DFT results

PBEsol predicts that CoAgCu in No. 156 (remark: not the ground state) has a density of states within about 0.2 eV of the Fermi energy of 0.862 states/eV per atom, a mean magnitude of the group velocity on the Fermi surface of 3.693 10⁵ m/s, a near-E$_{F}$ spin polarization of -64.05 % and a highest spin moment of any atom of 1.677 Bohr magnetons.
PBEsol gives ScInAlN3 in I4mm a calculated band-gap energy of 0.76 eV.
PBEsol predicts that CaPbSn$_{2}$O$_{6}$ in No. 99 (remark: doubtful) has a harmonic average of the effective mass of holes over crystal directions of 1.481 m₀.
PBE gives SnBi$_{2}$Te$_{4}$ in No. 66 a total-energy difference E − E(ordered I$\bar{4}$m2) of -5.378 meV/atom.
PBEsol gives TaZrCN in No. 156 a B$_{0}$ of 268 GPa.
PBEsol predicts that K2SnGeCl6 in Pm has an electron effective mass of 1.29 m₀.
LDA predicts that InGa$_{3}$Al$_{2}$N$_{6}$ in No. 156 has a harmonic average of the effective mass of holes over crystal directions of 0.577 m₀.
r²SCAN predicts that BaScInSi2 in Cmmm (+1.2% biaxial strain in the (001) plane) has a density of states within about 0.2 eV of the Fermi energy of 0.441 states/eV per atom.